Simulation summary

## InGa₂AlSb₃As (Amm2, #38)
r2SCAN-L results
energy relative to the composition-weighted average of InGa₂AlSb₄ and InGa₂AlAs₄ in their Amm2 forms: 9.251 meV per atom